| compound | symmetry | case | expt. | functional | remark | result |
|---|---|---|---|---|---|---|
| Ga1 In3 Se3 Te1 | P3m1, #156 | substitutional aluminum on the gallium site (Al_{Ga}), on 1 of 4 sublattice sites | - | PBEsol+D3 | doubtful: it includes the strain energy of another functional's geometry | substitution energy -0.23 eV |
| ZnCuSi2O6 | Cm | - | - | PBE+D3 | - | calculated band gap 0.00 eV |
| O1 Rb1 | Immm, #71 | - | - | DFT-r2SCAN | - | hole mass (harmonic mean over directions) 2.691 m_e |
| Al2 Co1 Ru1 | P4/mmm, #123 | neutral cobalt monovacancy (V_{Co}), simulation box of 32 atoms | - | DFT-PBEsol | - | density of states within about 0.4 eV of the Fermi level 0.634 states/eV per atom |
| Al2 Ga1 In3 S6 | - | 2D sheet | - | DFT-PBEsol | doubtful | ionization potential 6.72 eV |
| SnSiO4 | Cmmm | N substituting for O (4-fold site), 6.25% N | - | DFT-r2SCAN | - | lattice constant a 6.262 Å; lattice constant b 6.450 Å; lattice constant c 2.954 Å; mean distance from the doped site to its 4 nearest neighbours 2.057 Å; change in volume per atom 0.938 % |
| Hf1 O4 Si1 | P4/nbm, #125 | - | - | revPBE | - | calculated smallest direct gap 4.188 eV |
| Ge1 O8 Si1 Sn2 | Immm, #71 | - | - | WC | doubtful: it includes the strain energy of another functional's geometry | energy of mixing from SnSiO4 and SnGeO4 in the Cmmm structure 2.807 meV/atom |
| TiSi2-type titanium digermanide | - | (010) surface, 6.5 Å thick | bulk TiGe2 (Fddd): band gap = 0 eV (metallic, no gap) | DFT-r2SCAN | - | calculated band gap 0.00 eV |
| Li3N | P6/mmm | - | band gap = 2.2 eV (300 K) | HSE06@PBE | - | calculated band gap 2.08 eV |
| titanium(II) oxide (TiO) | P6̄m2, #187 | (112̄0) surface, 4.2 Å thick | - | PBEsol+U | doubtful: it includes the strain energy of another functional's geometry | surface energy 2.42 J/m² |
| Cl2 Hf1 N2 Zr1 | C2/m, #12 | - | - | PBE+D3(BJ) | - | volume 17.0 Å³ per atom |
| Al3 As4 B2 Ga1 P2 | Cm, #8 | - | - | HSE03 | doubtful: it includes the strain energy of another functional's geometry | energy of mixing from GaAl3B2P6 and GaAl3B2As6 in the Cm structure 6.133 meV/atom |
| B2 Ga4 P5 Sb1 | P3m1, #156 | substitutional zinc on the gallium site (Zn_{Ga}) (site 2 of 4), on 1 of 16 sublattice sites | - | DFT-r2SCAN | - | density of states within about 0.4 eV of the Fermi level 0.059 states/eV per atom |
| MnP-type nickel monosilicide | - | (100) surface, 5.1 Å thick | - | DFT-PBEsol | - | density of states within about 0.2 eV of the Fermi level 0.758 states/eV per atom |
| Cl3 F1 Rb4 | Pm3̄m, #221 | - | - | DFT-PBEsol | - | mean electron effective mass 0.44 electron masses |
| Cs3P2BrCl8 | C2/m | - | - | DFT-r2SCAN | - | density 3.160 g/cm³; mean distance to the nearest neighbour 2.627 Å; lattice constant a 12.99 Å; lattice constant b 7.448 Å; lattice constant c 8.950 Å; β of the conventional cell 90.58 ° |
| Sb2Se2Te | R3m | sheet, 3 layers | - | PBE+D3(BJ) | doubtful | electron affinity 4.21 eV |
| CuPt-ordered GaAlAs₂ | - | (112̄0) surface, 8.0 Å thick | - | BLYP | doubtful: it includes the strain energy of another functional's geometry | surface energy 0.53 J/m² |
| NiS | P42/mmc | neutral S vacancy, 32-atom cell, S-rich | - | DFT-PBEsol | doubtful: it includes the strain energy of another functional's geometry | formation energy 3.64 eV |
| TiNb5Cr2C4 | Pm | - | - | DFT-PBE | - | density of states within about 0.4 eV of the Fermi level 0.605 states/eV per atom |
| Fe1 Mn1 Ni2 | Pmmm, #47 | (110) surface, 8.1 Å thick | - | MACE-MPA-0 (machine-learned potential) | not the ground state | surface energy 2.04 J/m² |
| Mg1 N2 Ti1 | Pnma, #62 | substitutional vanadium on the titanium site, doped with 25% vanadium | - | DFT (LDA) | doubtful: the moment doesn't fit the electron count, so bands are partly filled on this k-mesh | net spin moment of the cell 0.751 μB; largest spin moment on one atom 0.571 μB |
| Ag1 Sb3 Ta2 | P4̄m2, #115 | neutral silver monovacancy (V_{Ag}), 24-atom supercell, elemental reference states | - | DFT-PBEsol | - | formation energy 0.49 eV |